Task: estimate the harmonic transition-state theory on rev-vdW-DF2 result for breakdown of Al(CH3)3Cl already adsorbed on rhodium (211) into Al(CH3)2Cl* and CH3* (remark: this method missed its lab check on barriers; a pose with a barely broken bond is lower).
Answer: log10 of the forward rate constant in s⁻¹ (200 °C) 12.4, log10 of the forward rate constant in s⁻¹ (300 °C) 12.6 and log10 of the forward rate constant in s⁻¹ (400 °C) 12.7

Task: estimate the PBE0-D3(BJ)//ωB97X-D3(BJ) result for the gas-phase ligand-exchange reaction MoO2Br2 + Al(C2H5)3 → MoO2(C2H5)Br + Al(C2H5)2Br (remark: not checked against measurements).
Answer: activation enthalpy at 298 K (from separated reactants, singlet path) -45.8 kJ/mol

Q: What does r²SCAN give for the Σ49 (853)[-111] symmetric tilt grain boundary in bcc W (remark: not checked against measurements)?
A: The work of separation to the crystal's plain, relaxed faces is 5.16 J/m² and the work of cleaving the perfect crystal on the boundary's planes is 7.64 J/m².

Q: What does r2SCAN+rVV10//rev-vdW-DF2 give for the reaction SiH2OCH(CH2N(CH3)2)(CH3)* → dmap* + SiH2* on Ni(111) (dmap: 1-dimethylamino-2-propoxide) (remark: not checked against measurements)?
A: The reaction energy (each species adsorbed separately) is -0.08 eV.

Task: estimate the rev-vdW-DF2 result for an adlayer of dmap on Ni-terminated δ-Ni2Si(100) (axes b < a < c) (1.05 nm² cell, dmap: 1-dimethylamino-2-propoxide) (remark: not checked against measurements).
Answer: mean formation energy per adsorbate (1.0 per nm², against CH4(g), H2O(g), NH3(g) and H2(g)) 2.54 eV, mean formation energy per adsorbate (1.9 per nm², against CH4(g), H2O(g), NH3(g) and H2(g)) 2.83 eV, mean formation energy per adsorbate (2.9 per nm², against CH4(g), H2O(g), NH3(g) and H2(g)) 3.14 eV and mean formation energy per adsorbate (3.8 per nm², against CH4(g), H2O(g), NH3(g) and H2(g)) 3.66 eV

Task: estimate the r2SCAN+rVV10//rev-vdW-DF2 result for the elementary step AlH2F* + * → AlHF* + H* on Al3Ti(110) with Al termination (remark: this method puts whole depositions too far uphill).
Answer: reaction energy (each species adsorbed separately) 0.04 eV

Task: estimate the scalar-relativistic LDA result for the Ge–I pair (neutral atoms, isolated) (lowest electronic state found, relative to the separate atoms) (remark: not checked against measurements).
Answer: interaction energy (0.3 Å apart) 10063.3 eV, interaction energy (0.35 Å apart) 6803.2 eV, interaction energy (0.4 Å apart) 4788.1 eV, interaction energy (0.45 Å apart) 3367.8 eV, interaction energy (0.5 Å apart) 2425.0 eV and interaction energy (0.6 Å apart) 1360.4 eV

Task: estimate the harmonic transition-state theory on rev-vdW-DF2 result for H loss from cyclo[CH2CH2CH2CH2CH2]* to the surface, giving cyclo[CH2CH2CH2CH2CH]* + H*, on Ir(211) (remark: this method missed its lab check on barriers).
Answer: log10 of the forward rate constant in s⁻¹ (200 °C) 9.6, log10 of the forward rate constant in s⁻¹ (300 °C) 10.0, log10 of the forward rate constant in s⁻¹ (400 °C) 10.2, log10 of the backward rate constant in s⁻¹ (300 °C, per site at unit coverages) 3.3 and log10 of the reaction probability per collision from the gas (300 °C) -0.1

Q: What does LAK on r2SCAN geometries give for an O atom (bonded to 3 Ga; 2.50 Å from the defect) at an O vacancy holding one H (charge -1; as H on metal; the missing O was bonded to 2 In and 1 Ga; nearest metals Ga at 1.5 Å, In at 2.0 Å, In at 2.4 Å, Ga at 3.0 Å and Ga at 3.4 Å) in amorphous In-Ga-O with In:Ga = 1:2 (remark: such values missed their lab check; a learned potential made the glass; metals trap two of the electrons, and in HSE06 such forms are almost never as stable as charge +1)?
A: The quadrupole coupling C_Q of ¹⁷O is 5.88 MHz.

Q: What does GGA-PBEsol give for the polar Pca2₁ phase of HfO2 with 6.25 cat.% Si ((001) film at -3% biaxial strain, one quasi-random Hf30Si2O64 cell, single domain, axis 1 the long one and 3 along the polarization as counted from fluorite) (remark: not checked against measurements; functionals disagree widely)?
A: The piezoelectric constant d33,f of a clamped film (along its normal) is 0.27 pm/V.

Task: estimate the vdW-DF2 result for the CO adsorption complex on clean Ti(0001) (coverage 0.84 per nm², intact) (remark: the same calculation in r2SCAN+rVV10 missed its lab check).
Answer: adsorption energy (negative if bound) -2.84 eV

Task: estimate the GGA-PBEsol result for atomic hydrogen adsorbed on the (0001) surface of Ru [P6_3/mmc, no. 194] (unreconstructed, with the A step (close-packed, with a square microfacet), on the vicinal (01-19) surface with terraces 10.5 Å wide on average, between A and B steps in turn, one H per 8.1 Å of step, with H at the step, in an hcp hollow, bonded to 2 Ru of the step's edge and 1 Ru of the terrace).
Answer: height above the unrelaxed step edge 1.06 Å, offset from the unrelaxed step edge towards the lower terrace -0.66 Å and shortest H-Ru distance 1.87 Å

Task: estimate the PBEsol on HSE06 geometries result for a B–vacancy defect pair (B_Ga–Vac_Ga) in α-GaN (charge -1, spin 1, about C1 symmetry, nucleus: B with 4 N at 1.60 to 1.66 Å, part of the defect, 1.6 Å from the atom with the most spin).
Answer: isotropic ¹¹B hyperfine coupling a -8.23 MHz, axial ¹¹B hyperfine coupling b (A∥ = a + 2b) 1.12 MHz, quadrupole coupling eQVzz/h of ¹¹B -0.31 MHz and net spin on the atom (in its Voronoi cell) -0.005 electrons

Task: estimate the RPBE//rev-vdW-DF2 result for PF2 on Ni/Si-terminated NiSi(111) (remark: the same calculation in rev-vdW-DF2 missed its lab check).
Answer: formation energy (against HF(g), PH3(g) and H2(g)) -0.88 eV

Q: What does scalar-relativistic r2SCAN give for an isolated pair of neutral As and I atoms (lowest electronic state found)?
A: The energy of the next electron configuration found above the lowest (0.3 Å apart) is 0.05 eV, the energy of the next electron configuration found above the lowest (0.35 Å apart) is 0.59 eV, the energy of the next electron configuration found above the lowest (0.4 Å apart) is 0.56 eV, the energy of the next electron configuration found above the lowest (0.45 Å apart) is 0.37 eV, the energy of the next electron configuration found above the lowest (0.5 Å apart) is 0.70 eV and the energy of the next electron configuration found above the lowest (0.6 Å apart) is 0.20 eV.

Task: estimate the r2SCAN+rVV10 result for RuO4 adsorbed on dimerized Si(100)-(2×1) surface saturated with one H atom per dimer atom (1.18 nm² cell) (remark: a lower, reacted state exists; an electron probably moves on adsorption).
Answer: shortest distance from the molecule's O to the surface's Si 2.93 Å